[r2SCAN] hexagonal Zr2TaB6 (P6/mmm): magnetic moment = 0.0 μB/atom
[r2SCAN] tetragonal CuAl3As2Te2 (001) surface (P-4m2): surface energy = 0.4 J/m2
[PBEsol] orthorhombic Ta4GaC2 (Cmcm): shear modulus = 112 GPa, Young's modulus = 294 GPa
[r2SCAN+rVV10] orthorhombic InS (101) surface: surface energy = 0.5 J/m2
[r2SCAN] hexagonal GdPt2In (P6_3/mmc) (remark: the magnetic order is undecided): magnetic moment = 1.8 μB/atom
[r2SCAN] orthorhombic BaAg2GeS4 (I222): calculated least direct gap = 1.16 eV
[r2SCAN+rVV10] orthorhombic CuHg2Te3 (112) surface (Imm2): surface energy = 0.4 J/m2
[r2SCAN] Al2IrO6 (P321): largest atomic moment = 1.06 μB, magnetisation = 0.00 T, lead of parallel spins over the best other order = -82 meV per magnetic atom